First-principles data

formula & symmetry & system & functional & result \\
\hline
intermetallic TiAl & P4/mmm & L1_0 phase under (110) equibiaxial tension with the out-of-plane stress relaxed & DFT (PBEsol) & in-plane Cauchy stress (σ_1 + σ_2)/2 under 0.8% biaxial strain 1.74 GPa; in-plane Cauchy stress (σ_1 + σ_2)/2 under 2% biaxial strain 4.27 GPa; in-plane Cauchy stress (σ_1 + σ_2)/2 under 4% biaxial strain 8.19 GPa \\
GaSb (gallium antimonide) & F-43m & stretched equally in all directions within (110), thickness unconstrained & DFT (PBEsol) & in-plane Cauchy stress (σ_1 + σ_2)/2 under 0.8% biaxial strain 0.87 GPa; in-plane Cauchy stress (σ_1 + σ_2)/2 under 2% biaxial strain 2.09 GPa; in-plane Cauchy stress (σ_1 + σ_2)/2 under 4% biaxial strain 3.88 GPa; in-plane Cauchy stress (σ_1 + σ_2)/2 under 6% biaxial strain 5.39 GPa; in-plane Cauchy stress (σ_1 + σ_2)/2 under 8% biaxial strain 6.56 GPa; in-plane Cauchy stress (σ_1 + σ_2)/2 under 10% biaxial strain 7.42 GPa \\